compound & space group & theory & magnetization M [μ_B/atom] \\
\hline
PbCuO(OH)5 & P1 & r2SCAN+rVV10 & 0.0 \\